crystal, case, functional, remark, energy relative to the R3m phase [meV atom⁻¹]
6H-carborundum, "initially P63mc, polymorph 2", revTPSS, doubtful: it includes the strain energy of another functional's geometry, -0.21